First-principles data

With r²SCAN, we obtain for monoclinic MgCo4Ga11 (P2/m, No. 10) a Drude plasma frequency of 2.23 eV, a Fermi-surface rms average of vF of 3.13 ×10⁵ m/s, a ρ0λ product of 32.8 ×10⁻¹⁶ Ω m², a plasma frequency along the direction where it is lowest of 1.41 eV, a maximum plasma frequency of 3.16 eV and a resistivity–mean free path product along the best axis of 17.2 ×10⁻¹⁶ Ω m².
With r²SCAN, we obtain for Na4Np3TiS8 (R-3m) a Np 6d PDOS at EF (states/eV/Np atom) of 0.018, a Np 5f PDOS at EF (states/eV/Np atom) of 0.13, a Ti 3d PDOS at EF (states/eV/Ti atom) of 0.29 and a S 3p PDOS at EF (states/eV/S atom) of 0.014.
Calculations on tetragonal LaCoNiSi2 (I-4m2, No. 119) with r²SCAN yield a Drude plasma frequency of 4.53 eV, a Fermi-surface rms average of vF of 5.34 ×10⁵ m/s, a ρ0λ product of 13.6 ×10⁻¹⁶ Ω m², a plasma frequency along the direction where it is lowest of 4.05 eV, a maximum plasma frequency of 5.36 eV and a resistivity–mean free path product along the best axis of 9.87 ×10⁻¹⁶ Ω m².
Calculations on La4AuAl12 (Im-3m) with r²SCAN yield a ħω_p (intraband, unscreened) of 3.54 eV, a lowest plasmon excitation energy of 13.66 eV, a −ε1/ε2 at 633 nm of 0.15, a solar absorptance at zero transmittance of 35 %, a VLT (10 nm film) of 15 % and an average interband ε₂ between 800 and 2500 nm of 44.
Calculations on triclinic AgTe2F9 (P-1, No. 2) with r2SCAN with spin–orbit coupling yield a valence-band spin splitting of 0.00 meV, a valence-band spin-splitting coefficient α of 0.00 eV Å, a conduction band spin-splitting energy of 0.00 meV and a conduction band spin splitting parameter αc of 0.00 eV Å.
Calculations on monoclinic RbCd(SCN)3 (P2_1/c, No. 14) with r²SCAN yield a 2p orbital population per N atom (occupied states) of 3.8, a normalized first moment of the occupied N 2p projected density of states about the VBM of -3.20 eV, a 3p orbital population per S atom (occupied states) of 4.4 and a normalized first moment of the occupied S 3p projected density of states about the VBM of -1.99 eV.
Calculations on monoclinic LiSr2RuO6 (P2_1/c, No. 14) with r²SCAN yield a mean Bader atomic volume of lithium of 2.8 Å3, a mean Bader atomic volume of strontium of 15.7 Å3, a mean Bader atomic volume of ruthenium of 8.6 Å3 and a mean Bader atomic volume of oxygen of 12.7 Å3.
With r2SCAN shifted to the HSE06 gap with spin–orbit coupling, we obtain for monoclinic Cs2AcBiS4 (P2/m, No. 10) a RI at 589 nm (close to the ab-plane normal) of 2.56, a refractive index at 589 nm in a direction 4° from the a axis of 2.74 and a refractive index at 589 nm for light polarized along b of 2.86.